{"compound": "in-plane Ru diffusion at the Ir(111)/TiN(111) coincidence interface (Ti-terminated TiN)", "system": "16:13 lattice match, 13.9° rotation, strains of 0.8% and 0.8% in TiN", "method": "r2SCAN", "remark": "this method missed its lab check; an idealized interface", "substitutional Ru energy relative to the most stable Ru site there [eV]": 0.00}
{"compound": "Ru diffusion in Mo (bulk)", "method": "r2SCAN", "remark": "this method missed its lab check", "substitutional Ru energy relative to the most stable Ru site there [eV]": 0.00, "energy of the Ru–vacancy complex on Mo sites above the most stable Ru configuration there [eV]": 2.68}